Calculated properties

| crystal | case | functional | remark | initial-state part of the Si 2p shift (relative to the same site in the perfect crystal) [eV] |
|---|---|---|---|---|
| 4H-SiC | nearest-neighbor V_C–V_Si pair, 4H polytype, charge -2, on the Si site with 4 C at 1.88 to 1.89 Å and the C site with 4 Si at 1.88 to 1.90 Å, atom: Si with 3 C at 1.88 Å, 1.9 Å from the defect | r²SCAN ΔSCF | such values missed their lab check; the frozen core may make Si's shifts 10 to 20% too large | 0.04 |